First-principles data

the reaction SiBr2N(CH3)2* → SiBrN(CH3)2* + Br* on Si-terminated TiSi(210) (axes b < c < a) | optB88-vdW//rev-vdW-DF2 (remark: not checked against measurements) | ΔE_rxn (species adsorbed separately): -0.28 eV
bare RuAl(110), etch step HCl(g) → Cl (on 2 Ru) + H (on 2 Ru) (HCl breaking its H-Cl bond), 1.00 nm² cell | r2SCAN+rVV10 (remark: not checked against measurements; a state may be no true minimum; r2SCAN+rVV10's magnetism here may be an artefact) | energy of the product relative to the separated reactants: -2.31 eV
diamond cubic Si (Fd-3m), W on Si's site, net spin 2 μB at charge 0 and 1 μB at charge -1 | HSE06 hybrid DFT | E(0/1-) - E_VBM: 1.10 eV | E_CBM - E(0/1-): 0.04 eV
reaction RhO(Cp)* → RhO* + (Cp)* on Rh(211) | rev-vdW-DF2 (remark: the saddle has no imaginary mode on a rigid slab) | length of the breaking Rh-C bond in the transition state: 3.51 Å | Bader charge on the adsorbate in the transition state (net): -0.63 e | zero-point energy correction to the forward activation energy: 0.00 eV
gas-phase reaction GeMe3(OAc) → GeMe3 + OAc | r2SCAN-D4//PBE0-D3(BJ) (remark: not checked against measurements) | bond dissociation enthalpy (BDE) at 298 K: 392.8 kJ mol⁻¹
penetration of atomic boron into the silicon-terminated (112) surface of tetragonal-phase MoSi₂, boron coverage 1.2 nm⁻², from the most favorable site on the surface to the most favorable one at most 2.15 Å beneath it | rev-vdW-DF2 + harmonic transition-state theory (remark: not checked against measurements) | log10 k (k in s⁻¹) at 200 °C: 10.9 | log10 k (k in s⁻¹) at 300 °C: 11.2 | log10 k (k in s⁻¹) at 400 °C: 11.5
reaction SiI* → I* + Si* on Si-terminated MnP-type RhSi(011) (axes b < a < c) | harmonic transition-state theory on RPBE//rev-vdW-DF2 | decadic logarithm of the forward rate coefficient in s⁻¹ at 200 °C: 10.0 | decadic logarithm of the forward rate coefficient in s⁻¹ at 300 °C: 10.4 | decadic logarithm of the forward rate coefficient in s⁻¹ at 400 °C: 10.7 | log10 of the backward rate constant in site⁻¹ s⁻¹ at 300 °C and unit coverages: 10.2
amorphous Al₂O₃ surface with an OH density of 7.2 nm⁻², reaction OH* + phenol → OPh* + H2O, lateral cell area 1.11 nm², under 10 Pa of gas | transition-state theory on optB88-vdW//r2SCAN+rVV10 (remark: r2SCAN+rVV10 missed its lab check on sticking probabilities; one patch of a glass that a learned potential made; the slab has a lower form) | log10(k_rev/s⁻¹) at 250 °C: 11.2 | log10 of the reactive sticking coefficient at 250 °C: -0.8
single Ru atom adsorbed on the Mo(110) surface at a biaxial tensile strain of 3% | DFT (PBEsol) (remark: not checked against measurements) | minimum activation energy for surface diffusion by hopping: 0.712 eV
aqueous-phase B–O bond scission by OH⁻ in the borosilicate glass model cluster [B(OH)₃-OSiH₃]⁻, dissociative mechanism, 3 additional explicit waters, etchant concentration 1 mol/L | ωB97M-V/C-PCM//B3LYP-D4 (remark: this method missed its lab check; the change with temperature is unreliable; continuum solvation is poor at so high a charge) | base-10 logarithm of the per-bond Eyring rate in s⁻¹ at 80 °C and an etchant concentration of 1 mol L⁻¹: 2.9
shorted metal-ferroelectric-metal structure of Pca2_1 Hf₀.₅Zr₀.₅O₂(001) with O-terminated RuO₂(100) as top and bottom electrodes, 8 cation planes thick, ordered alloy, rutile RuO2 strained to fit the film, abrupt single-domain model, polarization counted from cubic fluorite, polarized from bottom to top, with one O vacancy in the outermost layer at the top interface, one per 79 Å², neutral cell, planes counted from the interface that the polarization points away from | r2SCAN+rVV10 (remark: not checked against measurements; the film became distorted at an interface) | mean Bader charge per cation in cation plane 1: 2.65 e | mean Bader charge per cation in cation plane 2: 2.67 e | mean Bader charge per cation in cation plane 3: 2.68 e | mean Bader charge per cation in cation plane 4: 2.67 e | mean Bader charge per cation in cation plane 5: 2.67 e | mean Bader charge per cation in cation plane 6: 2.67 e
RuCl₂(NH₂)⁺ formation from gas-phase RuCl₃(NH₂) (e⁻ + RuCl₃(NH₂) → RuCl₂(NH₂)⁺ + Cl + 2e⁻) | ωB97M-V//ωB97X-D3(BJ) (remark: not checked against measurements) | reaction threshold energy from thermochemistry at 0 K: 11.33 eV
NiSi (Pnma), MnP-type structure, axes b < a < c, in biaxial tension in (010), equal strains in the plane, free along its normal | r2SCAN meta-GGA | d(Ni–Ni) of the most stretched bond at a biaxial strain of 19%: 3.191 Å | d(Ni–Ni) of the most stretched bond at a biaxial strain of 20%: 3.317 Å
tetragonal Al₃Ti (titanium trialuminide) (#139), off-center F_Ti, tetragonal D0_22-ordered, space group I4/mmm (No. 139) | DFT (PBEsol) (remark: not checked against measurements) | formation energy relative to the most stable F site in the extreme Al-rich limit, where a native defect has zero formation energy: 0.00 eV | formation energy relative to the most stable F site in the extreme Ti-rich limit, where a native defect has zero formation energy: 0.79 eV | defect formation energy relative to the lowest-energy F site, with chemical potentials halfway between their extremes: 0.00 eV
Si2N2O (Cmc21), Cu on Si's site, charge -2, spin 1/2, about C1 symmetry, nucleus: Si with 1 O at 1.63 Å and 3 N at 1.65 to 1.74 Å, 2.98 Å from the atom with the most spin | DD-PBE0 on HSE06 geometries | site spin magnetisation (Voronoi-cell integration): 0.002 electrons
gas-phase dissociative electron attachment e⁻ + Mo(NtBu)2Cl → Mo(NtBu)2⁻ + Cl | PBE0-D3(BJ)//ωB97X-D3(BJ) (remark: not checked against measurements) | reaction threshold energy from thermochemistry at 0 K: 3.44 eV
(101) face of alpha-cristobalite SiO₂ carrying 4.9 hydroxyls per square nanometre as single silanols, C atom (bonded to 3 H and Al; C-Al 1.99 Å; one of 2 alike) of intact adsorbed AlMe3, at a coverage of 0.61/nm² | HSE06 ΔSCF on r2SCAN+rVV10 geometries (remark: not checked against measurements) | shift in C 1s binding energy from that of C bonded to 3 H and Al in gaseous trimethylaluminum (TMA): -0.92 eV
adsorbate-free W(110), adsorbed product of the step Ti(NMe2)4 → Ti(NMe2)3* + NMe2*, at a coverage of 0.88/nm² | r2SCAN on r2SCAN+rVV10 geometries (remark: the product may have lower forms) | electron work function (EWF) with adsorbate: 3.22 eV
CO on clean Si₀.₅Ge₀.₅(100)-p(2×2) with buckled dimers, molecularly adsorbed at 0.82 per nm² | r2SCAN+rVV10 (remark: one random arrangement of the alloy) | length of the shortest adsorbate-to-surface C-Si bond: 1.84 Å | largest change in carbon-oxygen bond length on adsorption: 0.013 Å
solid Cu(C7H10)(C5F7O2) (C7H10 has SMILES C=C(C)C#CCC, C5F7O2 has SMILES O=C(C(F)=C([O-])C(F)(F)F)C(F)(F)F), P21/c molecular crystal with 4 formula units in the primitive unit cell | r2SCAN+rVV10//rev-vdW-DF2 (remark: the same calculation in rev-vdW-DF2 missed its lab check on differences between like compounds) | energy of sublimation in the static-lattice approximation: 127.4 kJ mol⁻¹ | enthalpy of sublimation at 298 K: 122.4 kJ mol⁻¹
TiO₂ (anatase, 8 f.u.) with La on 1 of the Ti sites and Cl on 1 of the O sites, lowest-energy config. found, stress = 0, SG Cm | DFT-LDA (remark: not checked against measurements; the anatase cell is partly reconstructed; its symmetry isn't settled) | theoretical E_gap: 2.28 eV
hydroxylated monoclinic HfO₂ (-111) facet with 2.3 terminal OH and 2.3 μ-OH groups per nm², Hf atom (in C7H12HfNO; bonded to O, N and 5 C, and to 2 O of the surface) of the adsorbed product of the step O-Hf(C5H5)(NMe2)2* + H2O → O-Hf(C5H5)(NMe2)(OH)* + HNMe2 (earlier: HfCp(NMe2)3 binds at O-H and loses NMe2 as HNMe2), at a coverage of 0.76/nm² | PBEsol ΔSCF on r2SCAN+rVV10 geometries (remark: its lab check passed, but had no case like this; the product may have lower forms; less sure for a transition metal in a compound) | Hf 4f7/2 core-level shift with respect to the substrate line: -0.06 eV
amorphous SiBCN (hydrogen content 8 at.%, cell composition Si₂₈B₂₄N₅₄C₈H₁₀), reaction Si-C + H2 → Si-H + H-C of one molecule with one Si-C bond, at the bond with the lowest TS energy found | rev-vdW-DF2 on r2SCAN+rVV10 geometries (remark: barely checked against measurements; the glass is a bond-switching model; this glass's gap and easiest reactions may be those of defects; probably about 0.2 eV too low, to judge by coupled cluster on molecules; the attacked bond doesn't fully break) | activation energy relative to the molecule's lowest-energy state next to the bond: 1.01 eV
diamond-cubic germanium, Hf interstitial, at the energy minimum of the migration path | HSE06 hybrid DFT (remark: the same calculation in r2SCAN missed its lab check) | P_min (q = +2, E_F at VBM), lowest principal value of the elastic dipole tensor P_ij (P > 0 for expansion): 9.2 eV | intermediate principal component of the defect elastic dipole in charge state +2, Fermi energy at the valence-band maximum, positive for a defect that expands the host: 9.2 eV | P_1 in the +2 charge state for E_F = E_v (elastic dipole principal values ordered P_1 ≥ P_2 ≥ P_3, positive for dilatation of the crystal): 12.2 eV
adsorbed C₂H₅ on the Si-terminated (011) facet of PtSi (axes chosen so that b < a < c) | optB88-vdW//rev-vdW-DF2 (remark: the same calculation in rev-vdW-DF2 missed its lab check) | formation energy ΔE_f with respect to gaseous CH₄ and H₂: 0.01 eV
aqueous oxidation of the Si-H bond of Si(SiH3)3-H (a cluster model of silicon) by H2O2 with NH3, multi-step oxidation pathway, 3 extra explicit waters, 1 mol L⁻¹ pre-associated etchant | LC-ωPBE-D3(BJ)/SMD//B3LYP-D4 (remark: this method missed its lab check; the change with temperature is unreliable) | log10 of the Eyring rate constant per bond (s⁻¹) at 80 °C and 1 M preassociated etchant: -11.0
gas-phase reaction SrEt2 → SrHEt + C2H4 | ωB97M(2)//PBE0-D3(BJ) (remark: not checked against measurements) | enthalpy of reaction at 298 K: 90.6 kJ mol⁻¹
cubic BN (boron nitride) (#216), nitrogen–boron divacancy, charge +1, spin 1/2, about Cs symmetry, nucleus: B with 4 N at 1.50 to 1.60 Å, 3.04 Å from the atom with the most spin, mean of 2 alike | HSE06 hybrid DFT (remark: in a test radical the isotropic part was over 25% off the all-electron value) | ¹¹B Fermi contact term A_iso: -3.44 MHz | A_dip(¹¹B) (A∥ = A_iso + 2A_dip): 0.66 MHz
SiO2 on the polar faces of 4H-SiC (model 3), C dangling bond (backed by three Si) with added F (charge -2; 0.1 Å into the 4H-SiC from the interface at the C face (000-1) of 4H-SiC; nearest its centre are C at 0.7 Å, F at 0.7 Å and Si at 2.2 Å) in a stack | PBEsol on HSE06 geometries (remark: atoms' shifts narrowly missed their lab check; one small model of the interface) | defect-induced C 1s XPS binding energy shift in the initial-state approximation for the one atom of the lower-valued of 2 types located 3.6 Å from the center of the defect: -1.02 eV | initial-state ΔBE(C 1s) due to the defect (single atom, higher ΔBE of 2 site types 3.6 Å from defect center): -0.61 eV | initial-state C 1s BE with the defect minus that without it, for one atom 3.7 Å from the defect center: -0.63 eV
bare Cu(111), ordered monolayer of the alcohol C4H10O (R-OH → RO* + ½ H2, R = butyl), 3.64 molecules per nm², 1 per cell | rev-vdW-DF2 | number of gauche defects in the tails: 0 per cell | avg. no. of bonds to substrate: 3 per molecule | average length of the bonds between the molecule's oxygen and surface copper: 2.04 Å
(H₂)_i in amorphous In–Ga–Zn–O (In:Ga:Zn = 1:3:6), averaged over void-adjacent sites | HSE06 + transition-state theory with r2SCAN prefactors (remark: a learned potential made the glass; not checked against measurements) | log10 of the per-second rate of H₂ relocation over the lowest barrier, 0 charge state, 100 °C: -1.2 | log10 of the per-second rate of H₂ relocation over the lowest barrier, 0 charge state, 250 °C: 2.6 | log10 of the per-second rate of H₂ relocation over the lowest barrier, 0 charge state, 400 °C: 4.7
non-crystalline SiCN hydrogenated to 21 at.% H (cell formula Si₄₆N₃₂C₂₆H₂₈), reaction Si-N + HF → Si-F + H-N of one molecule with one Si-N bond, single bond of length 1.77 Å chosen for a low saddle-point energy, nearest neighbours 1 H and 3 N for the attacked Si and 3 Si for the leaving N, angles to the bond at the latter 113° and 116° | r2SCAN on r2SCAN+rVV10 geometries (remark: the same calculation in r2SCAN+rVV10 missed its lab check on reaction energies; the glass is a bond-switching model; this glass's gap and easiest reactions may be those of defects) | overall reaction energy from the free gas molecule and guest-free glass to the product (negative if downhill): -1.24 eV